With SevenNet-l3i5 (machine-learned potential), we obtain for Nb₃In [No. 223] an E_f of 0.01 eV/atom.

Calculations on TiVGe₂Si₂ [No. 3] (2/2 superlattice) with SevenNet-l3i5 (machine-learned potential) yield an E_f of -0.38 eV/atom.

With revPBE, we obtain for TiNbCuRuAl4 [Pmm2] (1 + 1 superlattice) an E_f of -0.31 eV/atom.

Calculations on HfCl₄ [No. 13] with DFT (LDA) (remark: doubtful: it includes the strain energy of another functional's geometry) yield an E_f of -2.03 eV/atom. In experiments on it, the formation enthalpy is -237 kcal/mol (298 K).

With DFT-PBEsol, we obtain for Ba2TiSnO6 [P4/mmm] an E_f of -2.74 eV/atom.

With PET-MAD-S 1.6 (machine-learned potential), we obtain for alpha-ThSi2-type LaSi₂ an E_f of -0.70 eV/atom. In the lab, it shows a formation enthalpy of -183 kJ/mol (298 K).

Calculations on Ru₂SiP [No. 26] with DFT-PBE (remark: doubtful: it includes the strain energy of another functional's geometry) yield an E_f of -0.57 eV/atom.

With PET-MAD-S 1.6 (machine-learned potential), we obtain for In₂Al₂AsPSb₂ [No. 25] (2/2 superlattice) an E_f of -0.33 eV/atom.